DFT results

Within r²SCAN+rVV10 with HSE06 band edges, I-42d SiO2(100) on Pm-3m SrZrO3(110) is found to have a valence band discontinuity ΔEv (positive if higher in the film) of -1.58 eV and a conduction band discontinuity ΔEc (positive if higher in the film) of 1.40 eV. Within r²SCAN+rVV10 with HSE06 band edges, P42/mnm ZnF2(110) on Pbam Ca2SnO4(101) is found to have a valence band discontinuity ΔEv (positive if higher in the film) of -2.77 eV and a conduction band discontinuity ΔEc (positive if higher in the film) of -1.10 eV. Within r²SCAN+rVV10 with HSE06 band edges, the cubic GaSb(111)A/paraelectric BaAl₂O₄(0001) heterojunction is found to have a valence band discontinuity ΔEv (positive if higher in the film) of 4.37 eV and a conduction band discontinuity ΔEc (positive if higher in the film) of -0.646 eV. P63mc InN(11-20) on Pm-3m BaSnO3(110), fit 2 was studied in r²SCAN+rVV10 with HSE06 band edges, where its valence band discontinuity ΔEv (positive if higher in the film) equals 1.70 eV and its conduction band discontinuity ΔEc (positive if higher in the film) equals -0.198 eV. Within r²SCAN+rVV10 with HSE06 band edges, the cubic NaBr(100)/orthorhombic SrN₆(011) heterojunction is found to have a valence band discontinuity ΔEv (positive if higher in the film) of -0.172 eV and a conduction band discontinuity ΔEc (positive if higher in the film) of 0.252 eV. the tetragonal ZrO₂(001)/cubic Ge(100) heterojunction was studied in r²SCAN+rVV10 with HSE06 band edges, where its valence band discontinuity ΔEv (positive if higher in the film) equals -4.45 eV and its conduction band discontinuity ΔEc (positive if higher in the film) equals 0.569 eV. Measurements on the interface of Ge with ZrO2 find a valence band offset of 3.22 eV (Ge's edge is the higher, film, ultrathin interfacial GeOx or Zr-O-Ge bonding, synchrotron photoemission) and a conduction band offset of 1.76 eV (in size, XPS). Within r²SCAN+rVV10 with HSE06 band edges, the cubic BaSnO₃(100)/tetragonal PrOBr(001) heterojunction (remark: 4f levels left out) is found to have a valence band discontinuity ΔEv (positive if higher in the film) of 1.90 eV and a conduction band discontinuity ΔEc (positive if higher in the film) of -0.896 eV. P4/nmm LaOCl(001) on I-42m Cu2CdGeSe4(001) was studied in r²SCAN+rVV10 with HSE06 band edges, where its valence band discontinuity ΔEv (positive if higher in the film) equals -2.74 eV and its conduction band discontinuity ΔEc (positive if higher in the film) equals 2.04 eV. the cubic LiBr(100)/cubic NaBr(100) heterojunction was studied in r²SCAN+rVV10 with HSE06 band edges, where its valence band discontinuity ΔEv (positive if higher in the film) equals 0.0911 eV and its conduction band discontinuity ΔEc (positive if higher in the film) equals 0.887 eV. Fm-3m SrO(100) on P42/nmc HfO2(001) was studied in r²SCAN+rVV10 with HSE06 band edges, where its valence band discontinuity ΔEv (positive if higher in the film) equals 2.46 eV and its conduction band discontinuity ΔEc (positive if higher in the film) equals 0.928 eV. the tetragonal CdZnTe₂(100) [zincblende (110)]/cubic CdTe(110) heterojunction was studied in r²SCAN+rVV10 with HSE06 band edges, where its valence band discontinuity ΔEv (positive if higher in the film) equals 0.0826 eV and its conduction band discontinuity ΔEc (positive if higher in the film) equals 0.321 eV. Within r²SCAN+rVV10 with HSE06 band edges, the hexagonal MgTe(10-10)/cubic Mg₂Ge(111) heterojunction is found to have a valence band discontinuity ΔEv (positive if higher in the film) of -1.76 eV and a conduction band discontinuity ΔEc (positive if higher in the film) of 0.932 eV. the rhombohedral SnSb₂Te₄(0001)/trigonal Te(10-10) heterojunction was studied in r²SCAN+rVV10 with HSE06 band edges, where its valence band discontinuity ΔEv (positive if higher in the film) equals -0.0511 eV and its conduction band discontinuity ΔEc (positive if higher in the film) equals -0.245 eV. Within r²SCAN+rVV10 with HSE06 band edges, the rhombohedral BaTiO₃(11-20)/cubic SrTiO₃(110) heterojunction is found to have a valence band discontinuity ΔEv (positive if higher in the film) of -0.180 eV and a conduction band discontinuity ΔEc (positive if higher in the film) of 0.151 eV. As measured, the interface of SrTiO3 with BaTiO3 has a valence band offset of 0 eV (in size). the cubic Xe(100)/hexagonal CaAgP(10-10) heterojunction was studied in r²SCAN+rVV10 with HSE06 band edges, where its valence band discontinuity ΔEv (positive if higher in the film) equals -5.89 eV and its conduction band discontinuity ΔEc (positive if higher in the film) equals 0.933 eV. Within r²SCAN+rVV10 with HSE06 band edges, the cubic CuBr(110)/orthorhombic ScAlO₃(100) heterojunction is found to have a valence band discontinuity ΔEv (positive if higher in the film) of 3.36 eV and a conduction band discontinuity ΔEc (positive if higher in the film) of -0.991 eV. Within r²SCAN+rVV10 with HSE06 band edges, P42/nmc ZrO2(001) on I4/mmm Rb2CaH4(001) is found to have a valence band discontinuity ΔEv (positive if higher in the film) of -2.82 eV and a conduction band discontinuity ΔEc (positive if higher in the film) of -1.56 eV. Within r²SCAN+rVV10 with HSE06 band edges, the cubic AlP(110)/cubic GaP(110) heterojunction is found to have a valence band discontinuity ΔEv (positive if higher in the film) of -0.660 eV and a conduction band discontinuity ΔEc (positive if higher in the film) of -0.608 eV. Experimentally, the interface of AlP with GaP (zincblende) has a valence band offset of 0.55 eV (GaP's edge is the higher). the TiO₂(112) (I4₁/amd)/rhombohedral CdCN₂(11-20) heterojunction, lattice match 3 was studied in r²SCAN+rVV10 with HSE06 band edges, where its valence band discontinuity ΔEv (positive if higher in the film) equals -1.65 eV and its conduction band discontinuity ΔEc (positive if higher in the film) equals -1.65 eV. Within r²SCAN+rVV10 with HSE06 band edges, the tetragonal CaMoO₄(001)/monoclinic TaON(100) heterojunction is found to have a valence band discontinuity ΔEv (positive if higher in the film) of -2.07 eV and a conduction band discontinuity ΔEc (positive if higher in the film) of -0.324 eV. Within r²SCAN+rVV10 with HSE06 band edges, the orthorhombic SrHfO₃(001)/orthorhombic MgB₇(010) heterojunction is found to have a valence band discontinuity ΔEv (positive if higher in the film) of -3.75 eV and a conduction band discontinuity ΔEc (positive if higher in the film) of -0.159 eV. Within r²SCAN+rVV10 with HSE06 band edges, the cubic KMgF₃(100)/rhombohedral YOF(0001) heterojunction is found to have a valence band discontinuity ΔEv (positive if higher in the film) of -2.29 eV and a conduction band discontinuity ΔEc (positive if higher in the film) of 0.847 eV. the orthorhombic HfGeTe₄(010)/orthorhombic Sc₂Se₃(001) heterojunction was studied in r²SCAN+rVV10 with HSE06 band edges, where its valence band discontinuity ΔEv (positive if higher in the film) equals 0.481 eV and its conduction band discontinuity ΔEc (positive if higher in the film) equals -0.116 eV. Within r²SCAN+rVV10 with HSE06 band edges, the rock-salt KF(100)/monoclinic HfZrO₄(001) [ferroelectric hafnia (100)] heterojunction is found to have a valence band discontinuity ΔEv (positive if higher in the film) of -1.88 eV and a conduction band discontinuity ΔEc (positive if higher in the film) of 0.804 eV.